Computed values

| formula | space group | case | theory | result |
|---|---|---|---|---|
| BaCa₂Al₉ | R3̄m, rhombohedral | inner-shell 3d electrons of Ba atoms, reference: barium, in space group 229 | r2SCAN | Fermi-referenced EB 778.91 eV; core-level shift -1.59 eV; initial-state CLS -1.77 eV; final-state contribution to the core-level shift 0.18 eV |
| NbReSi | P-62m | Si 2p core level, reference: silicon, in space group 227 | r2SCAN | Fermi-referenced EB 99.23 eV; core-level shift 0.44 eV; initial-state CLS 0.56 eV; final-state contribution to the core-level shift -0.12 eV |
| Co2AlSi2 | P-3m1 | Co 2p3/2 core level | HSE06 | Fermi-referenced EB 776.14 eV |
| ScMgPdGa | F4̄3m, cubic | inner-shell 2p electrons of Sc atoms, reference: scandium, in space group 194 | r2SCAN | Fermi-referenced EB 398.61 eV; core-level shift 0.31 eV; initial-state CLS 0.14 eV; final-state contribution to the core-level shift 0.16 eV |
| tetragonal Fe₂B | I4/mcm, tetragonal | inner-shell 2p electrons of Fe atoms, reference: LaFePO, in space group 129 | r2SCAN | Fermi-referenced EB 707.47 eV; core-level shift 0.67 eV; initial-state CLS 0.57 eV; final-state contribution to the core-level shift 0.10 eV |
| Nb2C | Pnma | C 1s core level, reference: graphite, in space group 194 | r2SCAN | Fermi-referenced EB 282.32 eV; core-level shift -2.08 eV; initial-state CLS -0.93 eV; final-state contribution to the core-level shift -1.15 eV |
| Chevrel-phase TmMo₆S₈ | - | inner-shell 2p electrons of S atoms, reference: 2H-TaS2, in space group 194 | r2SCAN | Fermi-referenced EB 161.51 eV; core-level shift 0.70 eV; initial-state CLS 0.60 eV; final-state contribution to the core-level shift 0.10 eV |
| tetragonal SrRuO₃ | I4/mcm, tetragonal | inner-shell 3d electrons of Sr atoms, reference: strontium, in space group 225 | r2SCAN | Fermi-referenced EB 132.66 eV; core-level shift -1.54 eV; initial-state CLS -2.70 eV; final-state contribution to the core-level shift 1.16 eV |